{"compound": "Ag2HgSiOSe3", "space_group": "Cm", "method": "HSE06", "theoretical E_gap [eV]": 1.14}
{"compound": "MgY2Ag", "system": "(110) film, about 10 Å thick", "method": "PBEsol", "N(E) within ~0.2 eV of EF [states/eV per atom]": 1.093}